Q: What does PBE0@PBE give for YAl₅N₆ (P3̄m1, trigonal)?
A: The theoretical lowest direct bandgap is 3.207 eV.

Q: What does LDA give for fluorite-type barium dichloride (+1% strain applied along the [001] axis)?
A: The hole eff. mass (directional harmonic avg.) is 1.043 m0, the strain energy per atom is 0.381 meV/atom and the stress along the uniaxial loading direction (positive for tension) is 0.442 GPa.